Ba1 Hf1 O8 V2 in P-3m1, No. 164, (10-10)-plane biaxial strain: -1%
functional: BEEF-vdW
strain energy per atom: 1.285 meV atom⁻¹
⟨σ∥⟩ (tension positive): -1.015 GPa